Simulation summary

r2SCAN+rVV10 predicts that BaAcInS₄ (P2₁/m, #11) has a magnitude of C_Q(In) of 87.2 MHz, a position of the highest-frequency peak in the indium NQR spectrum of 14.4 MHz, an Ac-site V_zz of -22.9 ×10²¹ V/m² and an actinium electric field gradient (EFG) asymmetry parameter of 0.96.
DFT-r2SCAN gives ZrTi₂Nb (Pmma, #51) an absorption cross section per unit volume of a small sphere in water from 400 to 700 nm of 13 μm²/μm³ and an absorption cross section per unit volume of a small sphere in water from 700 to 1350 nm of 3.8 μm²/μm³.
r2SCAN+rVV10 gives C₂H₄CuN₈O₂ (P1̄, #2) a bulk modulus B of 39 GPa.
r2SCAN+U gives V₂O₃F₃ (P1, #1) a hole mass m_h at 8° off the b-axis of 45 m0.
r2SCAN+U gives NiSnTaO₆ (P4₂nm, #102) a Ta 5d PDOS per atom integrated over occupied states of 2.3, a barycentre of the filled part of the Ta 5d band referenced to the valence band edge E_v of -4.19 eV, an O 2p PDOS per atom integrated over occupied states of 5.0 and a barycentre of the filled part of the O 2p band referenced to the valence band edge E_v of -2.99 eV.
r2SCAN+rVV10 predicts that LaBiSb₂ (P4/mmm, #123) has a free-carrier plasma energy without interband screening of 6.91 eV, a first (lowest) plasmon energy of 14.27 eV, a plasmonic quality factor −ε_1/ε_2 at 633 nm of 0.45, a solar energy absorption of an opaque layer of 29 %, a visible transmittance T_vis at a film thickness of 10 nm of 19 % and a hyperbolic spectral bandwidth Δ(ħω) of 0.00 eV.
DFT-r2SCAN gives TiNb₂Ge₆ (C222, #21) an elastic modulus c44 of 102 GPa, an elastic modulus c55 of 102 GPa and an elastic modulus c66 of 119 GPa.
DFT-r2SCAN gives MnFe₃Ga (P2₁/m, #11) (remark: metallic, and in good metals electrons carry most of the heat) a bulk-to-shear modulus ratio of 2.32, a longitudinal sound velocity v_L of 5.20 km/s, a shear wave velocity of 2.72 km/s, a mean sound speed of 3.04 km/s, a T_D of 389 K and a minimum phonon thermal conductivity of 1.1 W/(m·K).
r2SCAN+U gives RbCaUI₆ (P3̄1c, #163) a Rb-site V_zz of -0.48 ×10²¹ V/m², a rubidium electric field gradient (EFG) asymmetry parameter of 0.00, a magnitude of C_Q(Rb) of 1.55 MHz, a position of the highest-frequency peak in the rubidium NQR spectrum of 0.773 MHz, a Ca-site V_zz of -0.151 ×10²¹ V/m² and a calcium electric field gradient (EFG) asymmetry parameter of 0.00.
r2SCAN+rVV10 gives C₁₆H₁₃Br₂ClN₂O₃ (P2₁, #4) a C 2p PDOS per atom integrated over occupied states of 2.7, a barycentre of the filled part of the C 2p band referenced to the valence band edge E_v of -4.95 eV, a H 1s PDOS per atom integrated over occupied states of 0.7, a barycentre of the filled part of the H 1s band referenced to the valence band edge E_v of -5.55 eV, an O 2p PDOS per atom integrated over occupied states of 4.5 and a barycentre of the filled part of the O 2p band referenced to the valence band edge E_v of -3.49 eV.
r2SCAN+U predicts that Ca₂MnVO₇ (Cm, #8) has a net spin moment of 0.00 μB per atom.
DFT-r2SCAN predicts that EuSbO₄ (P2₁/c, #14) has a net spin moment of 1.00 μB per atom.
r2SCAN+rVV10 gives La₅Te₅S₂ (C2/m, #12) a volume of 33.2 Å3/atom.
DFT-r2SCAN predicts that CsMgZn3P3 (Pmm2) has a magnitude of C_Q(Mg) of 7.06 MHz and a position of the highest-frequency peak in the magnesium NQR spectrum of 2.02 MHz.
DFT-r2SCAN gives PdCuAg2 (P4/mmm) a volume of 15.2 Å3/atom.
DFT-HSE06 predicts that VB2O4 (C2/c) has a computed minimum direct band gap of 4.89 eV.